First-principles data

We ran r²SCAN on Ba2LaBiO6 in C2/m (-3% uniaxial strain along [010]) (remark: without LO-TO splitting) and found that its highest Γ-point phonon frequency is 659 cm-1.
When antiperovskite La3InO (at 1 GPa) is calculated with MACE-MPA-0 (machine-learned potential), the minimum optical phonon frequency ω_min at the Γ point (imaginary modes negative) is 64.90 cm-1.
When Rb2Mg2AsSb in P4mm, No. 99 is calculated with GGA-PBEsol, the volume per atom is 30.6 Å^3/atom.
We ran HISS on Ca2InGaP2 in P4mm (at 3 GPa) and found that its volume per atom is 23.3 Å^3/atom.